decomposition of adsorbed CH₃C(C)CH to adsorbed CH₃CC and adsorbed CH on the Ru(101̄1) surface | rev-vdW-DF2 | d(C–C) at the saddle point for the bond being cleaved 1.84 Å | imaginary frequency of the transition state (magnitude, rigid slab) 349 cm-1 | net atomic Bader charges summed over the adsorbate in the transition state -1.04 e | ZPE(TS) − ZPE(reactant state) -0.07 eV